Computed values

rev-vdW-DF2 predicts that the reaction Mo(CH3)Cl* → MoCl* + CH3* on Mo(321) has a length of the breaking Mo-C bond in the transition state of 2.91 Å, a ν<sub>imag</sub> of the transition state (magnitude, slab frozen) of 128 1/cm, a net adsorbate charge at the transition state from Bader analysis of -0.94 e and a zero-point energy contribution to the forward activation barrier of -0.01 eV.